Computed values

Calculations on Li substituting for Au (site 1 of 2) in AuAg2 [P-62m] (1 in 9) with r2SCAN-L (remark: doubtful: it includes the strain energy of another functional's geometry) yield a substitution energy of -0.49 eV.
Calculations on Ge substituting for Sb (site 5 of 5) in In7P2Sb5 [P1] (1 in 10) with r2SCAN+D3(BJ)+SOC (remark: doubtful: it includes the strain energy of another functional's geometry) yield a substitution energy of 0.76 eV.
Calculations on Na at the Li position (Na_Li) in KLiCu2Br4 [I222, #23] (1 in 4) with MACE-MPA-0 (machine-learned potential) yield a substitution energy of 0.08 eV.
Calculations on Ca at the Sr position (Ca_Sr) (8-fold site) in Sr3PdP4 [Immm, #71] (1 in 12) with SevenNet-0 (machine-learned potential) yield a substitution energy of 0.19 eV.